First-principles data

crystal & space group & case & functional & remark & result \\
\hline
PrInO3 perovskite & - & - & a search for hops corrected in HSE06 (with a learned potential, which alone relaxed some or all structures) & - & HSE06-calculated migration energy Em of H_i along the easiest route 0.548 eV \\
triclinic Ag16Cd7Ge8IrTe8Se24 & P1, No. 1 & - & r2SCAN+rVV10 & - & density 6.00 g/cc; energy relative to the most stable decomposition products 80 meV atom⁻¹; E_coh 3.14 eV/atom; DOS(EF) 0.00 per eV per atom \\
rhombohedral CsPrSe2 & R-3m, No. 166 & Li_{i} & a hydrogen-like model (on r2SCAN+rVV10's band mass) & a hydrogen-like estimate; 4f levels left out & HSE06 donor charge transition level below the conduction band minimum 0.04 eV; distance of the deepest charge transition level from the closer band edge, calculated with HSE06 0.04 eV \\
orthorhombic ScAsTe & Pnma, No. 62 & - & r²SCAN & - & formation energy E_f of the most favorable swap defect between two different elements 1.11 eV \\